Simulation summary

We ran WC on a sheet of MnPS3 (remark: not the ground state) and found that its largest atomic spin magnetic moment is 4.039 μB.